## elementary step HCOOH* → COOH* + H* on C2H5-covered Ru(10-15) with 5.9 preadsorbed C2H5 per nm², 1.35 nm² cell
RPBE//rev-vdW-DF2 results
remark: the layer has a lower arrangement that the search missed; the search may have missed a lower arrangement of the layer; the clean surface's value is doubtful
transition-state energy relative to that on the clean surface, both referenced to the gas phase: 2.20 eV

## reaction MoO2(acac)2* → MoO(acac)2* + O* on Mo(110) precovered with 4.6 O per nm², 1.75 nm² cell, acac: acetylacetonate
RPBE//rev-vdW-DF2 results
remark: the barrier may be too high, as the path starts above the reactants' lowest state; the saddle has no imaginary mode on a rigid slab; it binds differently on the clean surface
transition-state energy relative to that on the clean surface, both referenced to the gas phase: 0.89 eV

## reaction Al(CH3)2Cl* → Al(CH3)Cl* + CH3* on Al-terminated RuAl(100) precovered with 1.9 dmbd per nm², 1.61 nm² cell, dmbd: 2,3-dimethylbutadiene
RPBE//rev-vdW-DF2 results
remark: the clean surface's cell may differ in width
transition-state energy relative to that on the clean surface, both referenced to the gas phase: 0.87 eV

## RhCl(PF3)2* dissociation into RhCl(PF3)* and PF3* on Al-precovered Rh(111) (11.4 Al/nm²), 1.57 nm² cell
RPBE//rev-vdW-DF2 results
remark: the surface itself rearranges; counts from the reactant's rearranged layer; the top may be too high, as its layer is in a higher form than the reactant's; the search may have missed a lower arrangement of the layer; the clean surface's value is doubtful
transition-state energy relative to that on the clean surface, both referenced to the gas phase: -0.77 eV